Q: What does HSE12s give for Au4PbTi11 (I4_1/amd, no. 141) (distant dopant pair)?
A: The electronic density of states near the Fermi level (within about 0.4 eV) is 0.694 states/eV per atom.